First-principles data

With DD-PBE0 on HSE06 geometries, we obtain for Al on Si's site next to interstitial F in α-quartz SiO2 (P3221) (charge +1, spin 1/2, about C1 symmetry, nucleus: Al with 4 O at 1.66 to 1.86 Å, part of the defect, 1.74 Å from the atom with the most spin) (remark: a lower, rearranged state exists; HSE06, which gave the structure, may spread the hole too far) an e²qQ/h of ²⁷Al of -19.6 MHz and a net spin within the atom's Voronoi cell of -0.016 electrons.